{"compound": "β-Ga2O3", "space_group": "C2/m", "system": "C on O's site, threefold (two tetrahedral Ga neighbors) O site, charge -1, 1 unpaired electron, no free-carrier scattering, 1e20 defects/cm³, axes b < c < a", "method": "PBEsol (partly with r²SCAN force constants) + T-matrix and Boltzmann transport", "remark": "the same calculation in r2SCAN missed its lab check on dopants that give free carriers; the defect's scattering is probably a little low; leaves out scattering by the defect's spin or reorientation", "a-axis phonon thermal conductivity at 300 K [W m⁻¹ K⁻¹]": 12.1, "lattice contribution to the thermal conductivity along [010] at 300 K [W m⁻¹ K⁻¹]": 20.0, "lattice thermal conductivity perpendicular to the ab plane at 300 K [W m⁻¹ K⁻¹]": 15.8}
{"compound": "rhombohedral GaInO4Zn", "space_group": "#160", "system": "Re dopant on an In site, ordered model, charge +1, 3 unpaired electrons, no free-carrier scattering, averaged over directions", "method": "PBEsol (partly with r²SCAN force constants) + T-matrix and Boltzmann transport", "remark": "the same calculation in r2SCAN missed its lab check on dopants that give free carriers; the defect's scattering is probably a little low; leaves out scattering by the defect's spin or reorientation; the real, disordered material conducts heat much less well", "lattice contribution to the thermal conductivity at 300 K with 1 × 10¹⁷ defects per cm³ [W m⁻¹ K⁻¹]": 22.7, "phonon thermal conductivity at 300 K and a defect density of 1 × 10¹⁸ cm⁻³ [W m⁻¹ K⁻¹]": 22.7, "k_L (300 K, defect conc. 1e19 cm⁻³) [W m⁻¹ K⁻¹]": 22.6, "phonon thermal conductivity at 300 K and a defect density of 1 × 10²⁰ cm⁻³ [W m⁻¹ K⁻¹]": 21.2, "phononic thermal conductivity at 300 K with 1 × 10²¹ defects per cubic centimetre [W m⁻¹ K⁻¹]": 15.5}
{"compound": "4H-CSi", "space_group": "#186", "system": "Ni dopant on a Si site, 4H polytype, hexagonal (h) Si site, charge -2, 2 unpaired electrons, no free-carrier scattering, 1e20 defects/cm³, averaged over directions", "method": "r²SCAN + T-matrix and Boltzmann transport", "remark": "this method missed its lab check on dopants that give free carriers; the defect's scattering is probably a little low; leaves out scattering by the defect's spin or reorientation", "κ_lat at 300 K with the defect modeled as a pure force-constant perturbation [W m⁻¹ K⁻¹]": 209}
{"compound": "w-AlN", "system": "As in an interstitial position, neutral, 1 unpaired electron, averaged over directions", "method": "HSE06 (partly with r²SCAN force constants) + T-matrix and Boltzmann transport", "remark": "the same calculation in r2SCAN missed its lab check; leaves out scattering by the defect's spin or reorientation; rough, as it's largely extrapolated to long waves", "phononic thermal conductivity at 300 K with 1 × 10²¹ defects per cubic centimetre [W m⁻¹ K⁻¹]": 29.9}